Simulation summary

Crystal  Space group  Method  Result
orthorhombic ZrMnTlF$_{7}$  #63  r²SCAN+U  mass density 5.29 g/cm³; energy relative to the most stable decomposition products -7 meV/atom
cubic RuTcHf$_{2}$  #225  DFT (r2SCAN)  mass density 13.62 g/cm³; energy relative to the most stable decomposition products -4 meV/atom; cohesive energy (E$_{coh}$) 7.02 eV atom⁻¹; density of states at the Fermi level 0.54 per eV per atom